Simulation summary

We ran ωB97X on Rb2Ag2HfTe4 [C2/m, monoclinic] (biaxially strained by +1% in the (001) plane) and found that its theoretical electronic band gap is 4.93 eV. When beta-O [R-3m, rhombohedral] is calculated with HSE06+D3(BJ), the theoretical electronic band gap is 4.67 eV. We ran r2SCAN+rVV10 on SiSe2 [P-3m1, trigonal] and found that its theoretical electronic band gap is 0.71 eV. As measured, SiSe2 (phase not stated) has a band gap of 2.4 eV. We ran HSE06 hybrid DFT on Gd2CuO4 [I4/mmm] and found that its theoretical electronic band gap is 0.00 eV. Experiment gives it an optical gap of 1.36 eV.